We ran r²SCAN+rVV10 on a neutral As vacancy in Hg2SnSiAs4 (I-4) (As-rich) and found that its unrelaxed defect formation energy is 2.54 eV and its total magnetic moment change ΔM is 0.0 μ_B.
When Zn$_{i}$ in columbite-type zinc metavanadate is calculated with r²SCAN with HSE06 band edges, the zero-phonon energy for hole capture at a centre of charge +1 is 2.81 eV, the lattice reorganization energy λ (h⁺ capture, initial q = +1) is 0.45 eV, the avg. phonon energy (h⁺ capture at q = +1) is 76 meV, the Huang–Rhys factor (lower bound) for hole capture in the +1 charge state is 5.9, the classical barrier ΔE$_b$ for non-radiative hole capture in the +1 charge state is 3.10 eV and the luminescence peak if a centre of charge +1 captures a hole radiatively is 2.36 eV.
We ran r²SCAN on neutral V$_{Mo}$ in Y$_2$MoO$_6$ (C2/c, #15) (Mo-rich limit) and found that its total magnetic moment change ΔM is 0.0 μ_B.
We ran HSE06 on the (2 1 1) face of Ag$_3$PO$_4$ (silver(I) phosphate) (P$\bar{4}$3n, #218) (outermost layer O, subsurface Ag, from the bulk band edges) and found that its electron affinity (EA) is 5.5 eV.